Calculated properties

TiV4Pt3 (space group Cmmm) by PBEsol -> formation energy -0.5 eV/atom